β-Si3N4 [P63/m], C on N's site, charge 0, spin 1/2, on the N site with 3 Si at a mean 1.73 Å, about C3h symmetry, nucleus: Si with 4 N at 1.73 to 1.74 Å, 3.38 Å from the atom with the most spin, mean of 6 alike by DD-PBE0 on HSE06 geometries (remark: the isotropic part lacks core polarization) -> isotropic ²⁹Si hyperfine parameter A$_{iso}$ 1.48 MHz, b(²⁹Si) (A∥ = a + 2b) -0.53 MHz
diamond cubic Si, pair made of Fe in an interstitial position and H in an interstitial position, charge +1, spin 1, about Cs symmetry, nucleus: Si with 1 H at 1.72 Å, 1 Fe at 2.30 Å and 4 Si at 2.35 to 2.55 Å, 2.3 Å from the atom with the most spin by r²SCAN on HSE06 geometries (remark: the isotropic part lacks core polarization) -> isotropic ²⁹Si hyperfine parameter A$_{iso}$ 16.0 MHz, b(²⁹Si) (A∥ = a + 2b) -2.60 MHz
4H-SiC [P63mc], As on Si's site next to a vacancy of C, 4H polytype, charge 0, spin 1/2, on the hexagonal site of Si and the quasi-cubic site of C, about Cs symmetry, nucleus: Si with 3 C at 1.88 Å, with the most spin by r²SCAN on HSE06 geometries (remark: the isotropic part lacks core polarization) -> isotropic ²⁹Si hyperfine parameter A$_{iso}$ -455 MHz, b(²⁹Si) (A∥ = a + 2b) -50.1 MHz
α-quartz SiO$_{2}$ [P3$_{2}$21], pair made of C replacing O and Mg replacing Si, charge -1, spin 1/2, about C1 symmetry, nucleus: Si with 3 O at 1.63 to 1.65 Å and 1 C at 1.79 Å, 1.79 Å from the atom with the most spin by PBEsol on HSE06 geometries (remark: the isotropic part lacks core polarization) -> isotropic ²⁹Si hyperfine parameter A$_{iso}$ 39.5 MHz, b(²⁹Si) (A∥ = a + 2b) -5.88 MHz